First-principles data

According to DFT (r2SCAN), an O atom (bonded to 1 In, 1 Ga and 1 Zn; 2.82 Å from the defect) at interstitial H (charge -1; as a hydroxyl; nearest metals Ga at 2.4 Å, Ga at 2.4 Å, Zn at 2.6 Å, Zn at 3.1 Å and Zn at 3.1 Å) in InGaZnO4 in the amorphous phase (remark: such values missed their lab check; a learned potential made the glass; metals trap two of the electrons, and in HSE06 such forms are almost never as stable as charge +1; includes a lasting rearrangement of the glass; the sign means little, as η is near 1) has a NQCC C_Q for ¹⁷O of 3.99 MHz and an EFG asymmetry parameter η of 0.98.